Ti3B2 in P4/mbm, Zr substituting for Ti (12-fold site), 1 in 18 by MS1 (remark: doubtful: it includes the strain energy of another functional's geometry) => substitution energy 0.85 eV